Computed values

DFT-r2SCAN gives LaAcK₂Se₄ (P2/m, No. 10) (remark: doubtful) a mean electron effective mass of 0.64 m_e.

DFT-HSE06 gives SnPd₃ (Pmmn, No. 59) (on the lattice of Cu3Sn) a density of states within about 0.2 eV of the Fermi level of 0.256 states/eV per atom.

DFT-r2SCAN predicts that ScLuAs₂O₈ (I4̄m2, No. 119) (remark: doubtful) has a hole mass (harmonic mean over directions) of 3.290 m_e.

r2SCAN-L predicts that FeCa₂O₃ (Immm, No. 71) has a net magnetic moment of 0.4 μB/atom.